[r2SCAN on HSE06 geometries] baddeleyite-type HfO2, O-site S, charge +3, spin 1/2, on the O site with 3 Hf at a mean 2.08 Å, about C1 symmetry, nucleus: Hf with 7 O at 2.02 to 2.24 Å and 1 S at 3.23 Å, 3.23 Å from the atom with the most spin (remark: this charge is never the stable one; the isotropic part lacks core polarization): isotropic ¹⁷⁷Hf hyperfine coupling a = 8.28 MHz, axial ¹⁷⁷Hf hyperfine coupling b (A∥ = a + 2b) = 1.07 MHz